First-principles data

HSE06-D3//r2SCAN+rVV10 predicts that SiH2Cl2 on 1 ML Cl-capped Si(111) (one Cl atop each top Si) (molecular adsorption, coverage 0.87 nm⁻²) (remark: not checked against measurements) has an E_ads (negative for stable adsorption) of -0.31 eV.